With r2SCAN, we obtain for CoTa₂Ge₂ [C2/m] a mean distance between the cobalt site and the 4 closest atoms of 2.289 angstrom.

With r2SCAN, we obtain for CaGeSe₂ [Fd-3m] a formation energy from the elements of -1.16 eV/atom.

With LDA, we obtain for FePt4Zn [P4/mmm] a N(E) within ~0.2 eV of E_F of 0.670 states/eV per atom, a spin polarization around the Fermi energy of -5.70 % and a largest single-site spin moment (m_max) of 2.828 μB.

Calculations on TiV₃In₂C₂ [P3m1] with SevenNet-0 (machine-learned potential) yield a mean atomic volume of 13.8 Å³ per atom.

With M06-HF, we obtain for MgHg2Zn2Te5 [F222] a calculated band gap E_g of 5.81 eV.

With HSE06, we obtain for InFeGaF6 [C2] (spins up-down-up-down) a net magnetization of 0.00 μ_B/atom.

Calculations on InSc3STe5 [Cm] with r2SCAN+rVV10 yield a hole effective mass (harmonic mean over directions) of 0.443 m0, a Voigt–Reuss–Hill shear modulus of 17.46 GPa, an E_VRH of 43.27 GPa and a Poisson's ratio (Hill) of 0.239.

With PBEsol+D3(BJ), we obtain for Zn₃Al₄Ga [R-3m] (shear strain of +1.2% between the [1-100] and [11-20] directions) a calculated band gap E_g of 0.00 eV.